the 1st TS of Si-O scission in SiO2 wet etching (etchant H3PO4, water solvent, cluster model Si(OH)F2-OSiH3) (2 further explicit waters, etchant at 1 mol/L, associative path; at this point: Si-O forms) was studied in ωB97M-V/SMD//B3LYP-D4, where its WBI(Si–O_leaving) equals 0.73, its central Si atomic charge (IAO) equals 2.00 e, its leaving O atom charge (IAO) equals -1.02 e and its WBI of the forming Si–O bond equals 0.24.